## cubic NbCr4Ga (space group F-43m, No. 216), neutral niobium-site vacancy (V_Nb), 24-atom supercell
HSEsol results
density of states within about 0.4 eV of the Fermi level: 0.530 states/eV per atom

## cubic K2LiAlH6
AM05 results
bulk modulus: 30 GPa